{"formula": "ordered Mg₀.₅Cd₀.₂₅Zn₀.₂₅O", "sg": "I4̄2m", "case": "missing Mg atom, growth conditions giving the lowest defect formation energy", "xc": "r²SCAN with HSE06 band edges", "formation energy with Fermi level at valence band top (charge +4) [eV]": 4.15, "formation energy with Fermi level at valence band top (charge +2) [eV]": 3.47, "formation energy with Fermi level at valence band top (charge 0) [eV]": 5.00, "formation energy with Fermi level at valence band top (charge -1) [eV]": 5.39, "formation energy with Fermi level at valence band top (charge -2) [eV]": 7.43}